Computed values

| crystal | space group | case | experiment | theory | bulk elastic modulus [GPa] |
|---|---|---|---|---|---|
| GaInY6C2 | #225 | same cell size and shape as Y6AlGaC2 | - | PET-MAD-S 1.6 (machine-learned potential) | 91 |
| Ba2SrSn3O9 | P-3m1 | - | - | rigid-ion Morse (force field) | 154 |
| Na | #229 | - | bulk modulus 6.8 GPa (300 K) | DFT (PBEsol) | 8 |
| BiPb | #123 | - | - | DFT (PBE) | 44 |
| fcc Pd | - | - | bulk modulus 187 GPa (fcc) | CHGNet 0.3.0 (machine-learned potential) | 161 |
| WSiC2 | #115 | - | - | SevenNet-0 (machine-learned potential) | 238 |
| SiC | P3m1 | - | SiC (β (cubic), F-43m): bulk modulus 224 GPa | Tersoff (force field) | 241 |
| MoMn5Ir2 | Amm2 | - | - | MACE-MPA-0 (machine-learned potential) | 120 |
| AlGaInN3 | #156 | - | - | PET-MAD-S 1.6 (machine-learned potential) | 177 |
| Ti2PbSrO6 | #225 | same cell size and shape as BaSrTi2O6 | - | MACE-MPA-0 (machine-learned potential) | 158 |
| TiC3O8 | #5 | - | - | MACE-MPA-0 (machine-learned potential) | 63 |
| Nb5Ta3C8 | #156 | - | - | PET-OMat-S (machine-learned potential) | 270 |